Task: estimate the r2SCAN+rVV10 result for Cs2TlAs3P4 (Cmc21).
Answer: elastic shear modulus 6 GPa and Young's modulus 16 GPa

Q: What does phonons at Γ and the response to a field (r2SCAN) give for cubic TiPtSi (F-43m) (temperature: 900, bands: hse06, carriers: holes, doping: 19)?
A: The ε_static as supplied to AMSET is 21.5 and the effective energy of the polar optical phonons is 37 meV.

Q: What does r2SCAN give for orthorhombic HfZrOs2 (Amm2)?
A: The enthalpy of formation is -0.3 eV/atom.

Task: estimate the Ziman's formula (on r2SCAN's electron-phonon coupling, with PBEsol's spin-orbit correction) result for Ir2B (P63/mmc).
Answer: (1/ρ)(dρ/dT) of the phonon-limited resistivity at room temperature in r2SCAN with any SOC correction 0.366 % per K

Q: What does r2SCAN give for cubic Ta2WRu (Fm-3m)?
A: The bulk modulus B is 268 GPa.

Task: estimate the r2SCAN with the gap of HSE06, with independent particles result for Ca3LaBiTe3 (P4/mmm).
Answer: imaginary refractive index k of the film at 248 nm 1.78 and n (film, λ = 248 nm) 2.51

Task: estimate the r2SCAN result for CsAu3 (P-62m).
Answer: spectral bandwidth of optical hyperbolicity 1.89 eV, chroma C* 2, CIELAB lightness 75, colour coordinate a* -1, b* 2 and smallest principal value of ħω_p 2.18 eV

Q: What does HSE06 give for cubic Ca2O (Fm-3m)?
A: The computed energy band gap is 1.1 eV.

Q: What does Boltzmann equation in r2SCAN give for tetragonal B3As2P (I-4m2) (temperature: 300)?
A: The average κL (r2SCAN, 300 K) is 361.2 W/(m K), the lowest principal lattice thermal conductivity at room temperature from the phonon Boltzmann equation with r2SCAN force constants is 209.64 W/(m K), the lattice thermal conductivity anisotropy ratio κ_max/κ_min at room temperature (BTE, r2SCAN) is 2.08, the average phonon linewidth-to-frequency ratio at room temperature from the Boltzmann transport equation with r2SCAN is 0.09 % and the Wigner coherence term as a fraction of the total lattice thermal conductivity at room temperature (r2SCAN, Boltzmann transport) is 0.10 %.

Q: What does r2SCAN+rVV10 give for Te2Se (C2)?
A: The elastic shear modulus is 15 GPa and the Young's modulus is 36 GPa.

Q: What does r2SCAN+rVV10 give for trigonal BaB3N3F2 (P321)?
A: The average volume per atom is 13 Å^3/atom.

Task: estimate the r2SCAN result for the (101) surface plane of orthorhombic Cu2MgTe2 (Fdd2) (remark: perhaps lowered by a distortion).
Answer: E_surf 0.5 J/m2

Task: estimate the PBEsol result for rhombohedral Zr2B2C (R-3m).
Answer: bulk modulus B 241 GPa

Q: What does r2SCAN give for rhombohedral Zr2Os3Sb2 (R3m)?
A: The net spin moment is 0.0 μB per atom.

Task: estimate the HSE06 result for orthorhombic Zn2TaN3 (Cmc21).
Answer: HSE06 BTE lattice thermal conductivity κL in the best-conducting direction at room temperature 24.01 W/(m K)

Q: What does r2SCAN+rVV10 give for trigonal MnAl2Sb2Te (P3m1)?
A: The elastic shear modulus is 23 GPa and the Young's modulus is 60 GPa.